Computed values

| Crystal | Symmetry | Case | Theory | Remark | Formation energy [eV] |
|---|---|---|---|---|---|
| ordered Rb0.5K2.5As | P3m1 | Vac(K)[0] (next to 3 As, 3 K and 3 Rb), 24-site supercell, all Δμ = 0 relative to the elemental phases | r²SCAN+D3(BJ)-ATM | - | 1.30 |
| ZnCd5S6 | R3 | Vac(Cd)[0] (site 3 of 3), 24-site supercell, all Δμ = 0 relative to the elemental phases | r2SCAN | - | 4.55 |
| BeCu2I4 | I-42m | neutral Be vacancy, 35-atom cell, from the pure elements | PBEsol | - | 1.68 |
| SnHf2S3Se3 | P3m1 | Vac(S)[0] (site 2 of 3), 63-site supercell, all Δμ = 0 relative to the elemental phases | LDA | doubtful: it includes the strain energy of another functional's geometry | 1.93 |
| TaTl3S3Se | R3m | Vac(S)[0], 32-site supercell, all Δμ = 0 relative to the elemental phases | LDA | doubtful: it includes the strain energy of another functional's geometry | 4.47 |
| ordered In0.5Ga0.125Al0.375Sb | Fmm2 | Al(In)[0], 32-site supercell, all Δμ = 0 relative to the elemental phases | PET-OMAD-S (machine-learned potential) | - | -0.07 |
| Ta2Nb3Ti2C7 | Cm | Vac(C)[0] (site 3 of 7), 42-site supercell, all Δμ = 0 relative to the elemental phases | SevenNet-0 (machine-learned potential) | - | 0.54 |
| TaSn2Pt2Se10 | P-3m1 | neutral Ta-on-Sn antisite, 45-atom cell, from the pure elements | r²SCAN+D3(BJ)-ATM | - | -1.22 |
| TlZnCl3 | C2/m | neutral Tl vacancy, 30-atom cell, from the pure elements | MACE-MPA-0 (machine-learned potential) | - | 1.75 |
| Sr2IrAuIn4 | Amm2 | neutral Au-on-Ir antisite, 32-atom cell, from the pure elements | SevenNet-0 (machine-learned potential) | - | -0.40 |
| MnCd4Se4Te | I-4 | Vac(Se)[0], 30-site supercell, all Δμ = 0 relative to the elemental phases | r²SCAN+rVV10 | doubtful: it includes the strain energy of another functional's geometry | 3.34 |
| MoNb6TaC4 | P3m1 | Nb(Mo)[0], 48-site supercell, all Δμ = 0 relative to the elemental phases | HSE06 | doubtful: it includes the strain energy of another functional's geometry | -0.77 |